a Si dangling bond (backed by three Si) near the interface of SiO2 on Si(001), 0.7 Å into the Si from interface 2, total charge +1, reaction: Si-H + H in a bond of the channel → bare Si + H2 by DFT-r2SCAN (remark: one path at one site in one model; the same calculation in HSE06 missed its lab check) -> energy at the top of the reaction barrier, taking an isolated uncharged dangling bond plus free H2 plus a hole at the silicon valence-band top as zero 0.68 eV, energy of the reaction end point, taking the isolated charge-neutral dangling bond plus H2(g) plus a hole at the silicon VBM as zero 0.31 eV